crystal & space group & case & functional & remark & highest-frequency Γ mode without LO–TO splitting [cm^-1] \\
\hline
triclinic AgSnCl3 & P1, No. 1 & - & DFT-PBEsol & without LO-TO splitting & 238 \\
monoclinic C2H8N4O3 & P2_1/c, No. 14 & P = 1 GPa & r²SCAN+D3(BJ) & without LO-TO splitting & 3527 \\
NaScTe2 & R-3m & - & DFT-PBEsol & without LO-TO splitting & 244 \\
TiFe6Ge6 & Immm & - & MACE-MPA-0 (machine-learned potential) & without LO-TO splitting & 335 \\